First-principles data

crystal; space group; method; formation energy [eV/atom]
Nb2Ta2YN5; R-3m; PBE; -1.2
AcCrHO2; P42/mnm; r2SCAN+rVV10; -2.2
MnP2O5F2; C2; r2SCAN+U; -2.5
KVMnH7; C2/m; PBE; -0.1